Simulation summary

CaMnSi (P4/nmm), (100) slab, d_slab = 7.9 Å by LDA => work function 3.44 eV
Mg4Ni3 (C2/m), (110) slab, d_slab = 11.4 Å by r2SCAN+rVV10 => work function 3.68 eV
hexagonal NbSi2, (0001) slab, d_slab = 6.6 Å by PBE => work function 3.89 eV [measured: NbSi2 (P6222): work function 4.34 eV]
NiZnInSb (P3m1), (11-20) slab, d_slab = 6.4 Å by LDA => work function 4.78 eV
TaAsP (C2/m), (100) slab, d_slab = 16.1 Å by r2SCAN => work function 4.86 eV
Sc2O3, (0001)-oriented slab, thickness ≈ 7 Å, S substituted for the outermost O by WC => work function 5.63 eV
alpha-MoB2 (P6/mmm), (11-20) surface, 4.5 Å film by r2SCAN => work function 5.22 eV
beta-MnB, (001) slab, d_slab = 6.2 Å by PBE => work function 4.74 eV
orthorhombic FeB4, (010) slab, d_slab = 10.5 Å by WC => work function 5.84 eV
WC-type MoP, (11-20) slab, d_slab = 14.6 Å by PBE => work function 4.58 eV
ScSe, (110)-oriented slab, thickness ≈ 12 Å, S substituted for the outermost Se by LDA => work function 3.24 eV
RuCoGeSi, (100) film, about 14 Å thick (on the ordered crystal's own axes), with Pb for the outermost Ge by PBE => work function 3.81 eV
AlBP2 (C2/m), (100) surface, 11.7 Å film by PBEsol => work function 5.31 eV
WC-type NbN (P-6m2), (11-20) slab, d_slab = 8.8 Å by optB88-vdW => work function 4.42 eV [measured: NbN (phase not stated): work function 3.92 eV]
RuCoSi2 (P4/mmm), (110) slab, d_slab = 6.1 Å by PBEsol => work function 4.95 eV
TiVGe2Si2 (F222), (110) surface, 4.1 Å film by PBEsol => work function 4.33 eV
HfNb2 (P-3m1), (11-20) surface, 9.4 Å film by PBEsol => work function 4.50 eV
Ag2PdO2 (Immm), (100) slab, d_slab = 10.7 Å by LAK => work function 4.90 eV
B2 HfRu (Pm-3m), (110) slab, d_slab = 13.6 Å by vdW-DF-cx => work function 4.04 eV
Sn2Ge2Te5Se3, 2D sheet by HSE06 (remark: doubtful: this k-mesh is coarse for a metal) => work function 5.21 eV
FeB-type HfSi (Pnma), (100) slab, d_slab = 10.4 Å by optB88-vdW => work function 3.10 eV
CdI2-type FeBr2, 2D sheet, 2-layer by r2SCAN+rVV10 => work function 5.26 eV
Zr2Ni2In (P4/mbm), (100) slab, d_slab = 7.2 Å by PBE => work function 3.76 eV
mäkinenite (NiSe), (11-20) slab, d_slab = 14.8 Å by PBE => work function 4.89 eV
pyrite-type NiS2 (Pa-3), (001) surface, 5.5 Å film by r2SCAN => work function 5.13 eV
LiCrSSe (R3m), (11-20) slab, d_slab = 7.2 Å by vdW-DF-cx => work function 4.46 eV
LaTiSi2 (Pmn21), (100) slab, d_slab = 9.3 Å by PBEsol => work function 3.24 eV
transjordanite (Ni2P), (10-10) slab, d_slab = 10.1 Å by r2SCAN => work function 5.02 eV
PaC2 (I4/mmm), (001) slab, d_slab = 15.2 Å by r2SCAN+SOC => work function 4.38 eV
C14 YOs2 (P63/mmc), (10-10) surface, 9.1 Å film by r2SCAN => work function 3.12 eV
Ni2GeSi (P21/m), (010) slab, d_slab = 3.4 Å by PBE => work function 4.56 eV
CuAu-type NiPt, (101) slab, d_slab = 13.0 Å by PBE => work function 5.30 eV